DFT-r2SCAN run on Cu₂AlBS₄ [I-4, no. 82] finished: phonon frequency ω of the mode with the highest Raman intensity = 341 cm^-1, integrated intensity of the strongest Raman line as a percentage of the total = 32, scattering efficiency of the strongest Raman line = 460 ×10⁻⁹ per cm per sr, total Raman scattering efficiency = 1400 ×10⁻⁹ per cm per sr, average high-frequency dielectric constant ε∞ = 6.79